BaSrFe2O6 (R-3m) / r2SCAN / total magnetic moment per atom: 0.30 μB per atom